* Li3LaSe3 [R-3]: DFT-r2SCAN La 5d electron count per atom (filled states) 1.8, La 4f electron count per atom (filled states) 0.2, band center ε_4f − E_VBM of occupied La states -0.69 eV, Se 4p electron count per atom (filled states) 5.0, band center ε_4p − E_VBM of occupied Se states -1.19 eV
* TiNbPt2 [Cmmm]: DFT-r2SCAN Ti 3d electron count per atom (filled states) 2.8, mean energy of the filled titanium 3d states measured from the Fermi level -2.02 eV, Nb 4d electron count per atom (filled states) 4.3, mean energy of the filled niobium 4d states measured from the Fermi level -2.64 eV, Pt 5d electron count per atom (filled states) 8.8, mean energy of the filled platinum 5d states measured from the Fermi level -4.20 eV
* Fe(C4H4N8)(SCN)2·2H2O [P-1]: r2SCAN+rVV10 Fe 3d electron count per atom (filled states) 6.5, band center ε_3d − E_VBM of occupied Fe states -0.99 eV, C 2p electron count per atom (filled states) 2.2, band center ε_2p − E_VBM of occupied C states -6.12 eV, O 2p electron count per atom (filled states) 5.0, band center ε_2p − E_VBM of occupied O states -6.26 eV
* Ba2Au4Zn3Ge [P-4m2]: DFT-r2SCAN Ba 5p electron count per atom (filled states) 6.0, mean energy of the filled barium 5p states measured from the Fermi level -13.72 eV, Au 5d electron count per atom (filled states) 9.8, mean energy of the filled gold 5d states measured from the Fermi level -4.80 eV, Zn 3d electron count per atom (filled states) 10, mean energy of the filled zinc 3d states measured from the Fermi level -7.54 eV
* BaSrCdAs2 [Cmc21]: r2SCAN+rVV10 Ba 5p electron count per atom (filled states) 6.0, band center ε_5p − E_VBM of occupied Ba states -13.33 eV, Cd 4d electron count per atom (filled states) 10, band center ε_4d − E_VBM of occupied Cd states -8.58 eV, As 4s electron count per atom (filled states) 1.8, band center ε_4s − E_VBM of occupied As states -9.78 eV
* Ca3Ag4Al2 [C2/m]: DFT-r2SCAN Ag 4d electron count per atom (filled states) 9.8, mean energy of the filled silver 4d states measured from the Fermi level -5.19 eV, Al 3p electron count per atom (filled states) 2.9, mean energy of the filled aluminum 3p states measured from the Fermi level -2.09 eV
* RaVS3 [Cmc21]: DFT-r2SCAN V 3d electron count per atom (filled states) 3.7, band center ε_3d − E_VBM of occupied V states -2.60 eV, S 3p electron count per atom (filled states) 4.9, band center ε_3p − E_VBM of occupied S states -2.81 eV
* NaAuTe2 [P21/c]: r2SCAN+rVV10 Au 5d electron count per atom (filled states) 9.6, band center ε_5d − E_VBM of occupied Au states -4.43 eV, Te 5s electron count per atom (filled states) 1.9, band center ε_5s − E_VBM of occupied Te states -10.86 eV, Te 5p electron count per atom (filled states) 4.6, band center ε_5p − E_VBM of occupied Te states -2.11 eV